We ran HSE03+SOC on Zr3TiNb2Sn2Pb in Amm2 (remark: doubtful: it includes the strain energy of another functional's geometry) and found that its alloy formation enthalpy from the P-62m parent compounds Zr3Ti3Sn2Pb and Zr3Nb3Sn2Pb is -17.08 meV atom⁻¹.